Calculated properties

WC gives Hf4NiPtSi6 [Fmm2] (remark: doubtful: it includes the strain energy of another functional's geometry) a ΔE_mix vs. Fmmm Hf2NiSi3 and Fmmm Hf2PtSi3 of 1.567 meV atom⁻¹.